## hexagonal MoP (molybdenum phosphide) [P-6m2, No. 187], (11-20) surface, t_film = 11.3 Å
RPBE results
mean density of states in a window of roughly ±0.2 eV centred on EF: 0.707 states/eV per atom

## rhombohedral WTiC2 (tungsten titanium carbide) [R-3m, No. 166], (11-20) surface, t_film = 6.1 Å
PBE results
mean density of states in a window of roughly ±0.2 eV centred on EF: 0.435 states/eV per atom

## (110)-oriented cubic ordered Cs0.5Rb0.5 surface [Pm-3m, No. 221], t_film = 20.3 Å
MS2 results
remark: doubtful
mean density of states in a window of roughly ±0.2 eV centred on EF: 0.994 states/eV per atom

## C49 HfSi2 [Cmcm], (001) surface, 9.1 Å film
PBEsol results
mean density of states in a window of roughly ±0.2 eV centred on EF: 0.340 states/eV per atom

## NbIrSi [Pnma], (001) surface, 3.6 Å film
r2SCAN results
mean density of states in a window of roughly ±0.2 eV centred on EF: 0.863 states/eV per atom

## delta-AuSn [P63/mmc], (11-20) surface, 8.7 Å film
PW91 results
mean density of states in a window of roughly ±0.2 eV centred on EF: 0.426 states/eV per atom

## rock-salt ScN [Fm-3m], (110) surface, 11.1 Å film
PBEsol results
mean density of states in a window of roughly ±0.2 eV centred on EF: 0.069 states/eV per atom

## YZrPt2 [Amm2], (010) surface, 3.5 Å film
PW91 results
mean density of states in a window of roughly ±0.2 eV centred on EF: 0.695 states/eV per atom

## PbGe [F-43m], (110) surface, 9.1 Å film
PBE results
remark: doubtful
mean density of states in a window of roughly ±0.2 eV centred on EF: 0.176 states/eV per atom

## intermetallic ScAg2, thin film exposing the (100) face, roughly 7 Å in thickness, outermost Ag sites occupied by Au
PBEsol results
mean density of states in a window of roughly ±0.2 eV centred on EF: 0.762 states/eV per atom

## (001)-oriented rutile RhO2 surface, t_film = 7.7 Å
PBE+rVV10L results
mean density of states in a window of roughly ±0.2 eV centred on EF: 0.884 states/eV per atom

## AgCdSb3 [I4mm], sheet, 1 layer
rVV10 results
mean density of states in a window of roughly ±0.2 eV centred on EF: 0.445 states/eV per atom

## trigonal HfMoCN [P3m1, No. 156]
r2SCAN results
mean density of states in a window of roughly ±0.2 eV centred on EF: 0.366 states/eV per atom
average vF: 3.543 10⁵ m/s

## orthorhombic TaWO4 (tantalum tungsten oxide) [Cmmm, No. 65], (010) surface, t_film = 14.2 Å
LDA results
remark: doubtful
mean density of states in a window of roughly ±0.2 eV centred on EF: 0.448 states/eV per atom

## tetragonal CuO (copper oxide) [P42/mmc, No. 131], (101) surface, t_film = 7.6 Å
PBEsol results
mean density of states in a window of roughly ±0.2 eV centred on EF: 0.690 states/eV per atom

## (110)-oriented tetragonal intermetallic TiNbRu2 surface [P4/mmm, No. 123], t_film = 8.6 Å
revPBE results
remark: doubtful
mean density of states in a window of roughly ±0.2 eV centred on EF: 0.766 states/eV per atom